DFT (PBEsol) predicts that Sb-site Ga in ordered LaNi$_2$Sb$_{0.5}$As$_{1.5}$ in P$\bar{4}$m2 (1 in 4) has an energy of substitution of -0.32 eV. optB86b-vdW gives a neutral Pb interstitial in Pb6SSe3Te2 in C2/m (36-atom cell, from the pure elements) (remark: doubtful: it includes the strain energy of another functional's geometry) an E$_{form}$ of 2.26 eV.